Computed values

diamond cubic Si (space group Fd-3m), Ag on Si's site, charge -2, spin 1/2, about C1 symmetry, nucleus: Si with 3 Si at 2.32 to 2.36 Å and 1 Ag at 2.44 Å, with the most spin | r²SCAN on HSE06 geometries (remark: the isotropic part lacks core polarization) | isotropic HFCC of ²⁹Si: -189 MHz | ²⁹Si dipolar hyperfine coupling T (A∥ = a_iso + 2T): -28.5 MHz